Computed values

We ran TASK on missing O atom near the interface of amorphous HfO2 with amorphous Al2O3 (d = 4.2 Å from interface 2 into a-Al2O3, local coordination 3 × Al) (remark: one site in one model; a nearby site is lower; a lower state of another sort isn't counted; a lower structure may be missing; the same calculation in HSE06 missed its lab check) and found that its transition level above valence band of amorphous HfO2 (+2/0) is 3.03 eV. When hydrogen interstitial close to the amorphous HfO2/amorphous SiO2 interface (2.1 Å deep in the amorphous SiO2 measured from interface #1, number of bonds: 1 to O for charge +1 e, 1 to Hf and 1 to Si for charge -1 e) is calculated with HISS (remark: one site in one model; not converged with the cell's size; its depth differs with its charge; the same calculation in HSE06 missed its lab check), the transition level above valence band of amorphous HfO2 (+1/-1) is 4.43 eV.